Computed values

- MgAgPdZn (F4̄3m, No. 216): r²SCAN-L computed band gap 0.00 eV